First-principles data

r2SCAN shifted to the HSE06 gap gives Ca2MgMoO6 [C2/m, no. 12] a refractive index nb at 589 nm of 2.26, a refractive index (589 nm, 3° from c) of 2.26 and a n(589 nm) nearly ⊥ bc of 2.29.
r2SCAN shifted to the HSE06 gap gives AgMoAsO6 [P-31c, no. 163] a refractive index at 589 nm (E ⊥ c) of 2.78 and a refractive index n in the crystallographic c direction at λ = 589 nm of 2.66.
r2SCAN+rVV10 shifted to the HSE06 gap predicts that Ga4Te3 [Pnnm] has a refractive index for 589 nm light polarised parallel to the a-axis of 4.99, a refractive index nb at 589 nm of 4.71 and a refractive index n in the crystallographic c direction at λ = 589 nm of 5.23.
r2SCAN+rVV10 shifted to the HSE06 gap predicts that K2Zn2AsP [P-6m2] has a refractive index at 589 nm (E ⊥ c) of 3.49 and a refractive index n in the crystallographic c direction at λ = 589 nm of 2.35.
r2SCAN shifted to the HSE06 gap gives Rb3Li2PuF9 [P-3m1] a refractive index at 589 nm (E ⊥ c) of 1.47 and a refractive index n in the crystallographic c direction at λ = 589 nm of 1.50.
r2SCAN shifted to the HSE06 gap predicts that YAg3Sc2Se6 [C2/m, no. 12] has an index of refraction at 589 nm for light polarized perpendicular to the ab-plane of 3.01, a refractive index nb at 589 nm of 3.20 and a refractive index for 589 nm light polarised parallel to the a-axis of 3.21.
r2SCAN+rVV10 shifted to the HSE06 gap predicts that TlHg6Se4Br5 [I4/m, no. 87] has a refractive index at 589 nm (E ⊥ c) of 2.65 and a refractive index n in the crystallographic c direction at λ = 589 nm of 2.62.
r2SCAN shifted to the HSE06 gap predicts that KMnAlH6 [P-6m2, no. 187] has a refractive index at 589 nm (E ⊥ c) of 2.37 and a refractive index n in the crystallographic c direction at λ = 589 nm of 1.86.